Calculated properties

crystal & symmetry & method & result \\
\hline
Pd3V2S8 & Pbam & DFT-r2SCAN & minimum Pd–S interatomic distance 2.31 Å; minimum V–S interatomic distance 2.32 Å \\
C7H9N & Fdd2 & r2SCAN+rVV10 & minimum C–H interatomic distance 1.08 Å; minimum C–N interatomic distance 1.34 Å \\
Co$_{4}$MgSi$_{6}$ & I-42m & DFT-r2SCAN & minimum Co–Si interatomic distance 2.20 Å; minimum Mg–Co interatomic distance 2.73 Å \\
AgBi & P63/mmc & r2SCAN+rVV10 & nearest-neighbour Ag–Ag distance 2.80 Å; minimum Ag–Bi interatomic distance 2.98 Å \\
Hf$_{2}$Nb$_{3}$P$_{2}$ & C2/m & DFT-r2SCAN & minimum Nb–P interatomic distance 2.54 Å; minimum Hf–P interatomic distance 2.70 Å \\
Ag$_{8}$CaTe$_{6}$ & R-3 & r2SCAN+rVV10 & minimum Ag–Te interatomic distance 2.78 Å; minimum Ca–Te interatomic distance 3.12 Å \\
La8ScMg2 & C2/m & DFT-r2SCAN & nearest-neighbour La–La distance 3.49 Å; minimum La–Mg interatomic distance 3.51 Å; minimum La–Sc interatomic distance 3.56 Å \\
Ca$_{2}$Pt$_{4}$ScSi$_{3}$ & P-4m2 & DFT-r2SCAN & minimum Pt–Si interatomic distance 2.36 Å; minimum Sc–Pt interatomic distance 2.62 Å; minimum Ca–Pt interatomic distance 3.18 Å \\
Al$_{2}$Sr$_{3}$Zn$_{3}$ & Cmcm & DFT-r2SCAN & minimum Zn–Al interatomic distance 2.61 Å; minimum Sr–Zn interatomic distance 3.23 Å \\
CsCeTiS4 & P21/m & r2SCAN+rVV10 & minimum Ti–S interatomic distance 2.23 Å; minimum Ce–S interatomic distance 2.88 Å; minimum Cs–S interatomic distance 3.45 Å \\
Fe$_{2}$NRuZn & P4/mmm & DFT-r2SCAN & minimum Fe–N interatomic distance 1.90 Å; minimum Ru–N interatomic distance 2.01 Å; minimum Ru–Zn interatomic distance 2.68 Å \\
ordered NaSe$_{0.5}$S$_{1.5}$ & P2$_{1}$/c & DFT-r2SCAN & minimum Se–S interatomic distance 2.19 Å; minimum Na–S interatomic distance 2.83 Å \\
Rb2KAcCl6 & P2_1/c, #14 & r2SCAN+rVV10 & minimum Ac–Cl interatomic distance 2.87 Å; minimum K–Cl interatomic distance 3.06 Å; minimum Rb–Cl interatomic distance 3.25 Å \\
Zr5Se4 & I4/m & DFT-r2SCAN & minimum Zr–Se interatomic distance 2.76 Å \\
La4IrGa3 & Pmm2 & DFT-r2SCAN & minimum Ir–Ga interatomic distance 2.63 Å; nearest-neighbour Ga–Ga distance 2.66 Å; minimum La–Ir interatomic distance 2.95 Å; minimum La–Ga interatomic distance 3.14 Å \\
Cl$_{2}$S$_{2}$TbTm & Pmm2 & r2SCAN+rVV10 & minimum Tm–Cl interatomic distance 2.62 Å; minimum Tb–Cl interatomic distance 2.66 Å; minimum Tm–S interatomic distance 2.69 Å; minimum Tb–S interatomic distance 2.70 Å \\
Be$_{2}$CsF$_{8}$Hg & C2/m & DFT-r2SCAN & minimum Be–F interatomic distance 1.48 Å; minimum Hg–F interatomic distance 2.07 Å; minimum Cs–F interatomic distance 3.09 Å \\
HgNiO & Cmmm & DFT-r2SCAN & minimum Ni–O interatomic distance 1.90 Å; nearest-neighbour Hg–Hg distance 2.78 Å \\
AsZr$_{2}$ & Pnma & DFT-r2SCAN & minimum Zr–As interatomic distance 2.72 Å \\
MoPdZr$_{6}$ & I4/mmm & DFT-r2SCAN & minimum Zr–Mo interatomic distance 2.87 Å; minimum Zr–Pd interatomic distance 2.87 Å; nearest-neighbour Zr–Zr distance 3.08 Å \\
Cs2TlAg3Cl6 & P4/mmm & r2SCAN+rVV10 & minimum Ag–Cl interatomic distance 2.31 Å; minimum Tl–Cl interatomic distance 3.22 Å; minimum Cs–Cl interatomic distance 3.44 Å \\
Ir$_{3}$TiZr$_{2}$ & Imma & DFT-r2SCAN & minimum Ti–Ir interatomic distance 2.65 Å; minimum Zr–Ir interatomic distance 2.80 Å; nearest-neighbour Zr–Zr distance 2.85 Å \\
Ni13Au3 & Amm2 & DFT-r2SCAN & nearest-neighbour Ni–Ni distance 2.40 Å; minimum Ni–Au interatomic distance 2.52 Å \\
NaRaPO4 & P3m1 & DFT-r2SCAN & minimum P–O interatomic distance 1.53 Å; minimum Na–O interatomic distance 2.27 Å; minimum Ra–O interatomic distance 2.71 Å \\
La$_{6}$NRh$_{2}$ & P2$_{1}$/c & DFT-r2SCAN & minimum La–N interatomic distance 2.51 Å; minimum La–Rh interatomic distance 2.71 Å \\
InLaPd & P-62m & DFT-r2SCAN & minimum Pd–In interatomic distance 2.82 Å; minimum La–Pd interatomic distance 3.13 Å \\
Br$_{3}$Ca$_{2}$O$_{2}$ & C2/m & r2SCAN+rVV10 & nearest-neighbour O–O distance 1.34 Å; minimum Ca–O interatomic distance 2.32 Å; minimum Ca–Br interatomic distance 2.90 Å \\
AuCoSe$_{2}$ & P2$_{1}$/m & DFT-r2SCAN & minimum Co–Se interatomic distance 2.36 Å; minimum Au–Se interatomic distance 2.43 Å \\
AlFeGa$_{2}$Ir$_{2}$Ti$_{3}$ & Amm2 & DFT-r2SCAN & minimum Fe–Al interatomic distance 2.44 Å; minimum Fe–Ga interatomic distance 2.45 Å; minimum Ir–Al interatomic distance 2.53 Å; minimum Ti–Fe interatomic distance 2.67 Å \\
Bi$_{3}$Cs$_{3}$PaSe$_{8}$ & R-3m & r2SCAN+rVV10 & minimum Pa–Se interatomic distance 2.88 Å; minimum Bi–Se interatomic distance 2.95 Å; minimum Cs–Se interatomic distance 3.58 Å \\
NdO2PrSb2Zn2 & P4mm & DFT-r2SCAN & minimum Nd–O interatomic distance 2.37 Å; minimum Pr–O interatomic distance 2.39 Å; minimum Zn–Sb interatomic distance 2.71 Å \\
Eu$_{2}$NbO$_{6}$Yb & P2$_{1}$/c & DFT-r2SCAN & minimum Nb–O interatomic distance 2.00 Å; minimum Yb–O interatomic distance 2.25 Å; minimum Eu–O interatomic distance 2.42 Å \\